Simulation summary

Q: What does PBEsol give for Ta12Os3Ir (space group I4/mmm)?
A: The DOS near EF (about ±0.4 eV) is 0.560 states/eV per atom.